Computed values

[PET-MAD-S 1.6 (machine-learned potential)] LaHfSbO₆ in P312: V/N = 14.4 Å^3/atom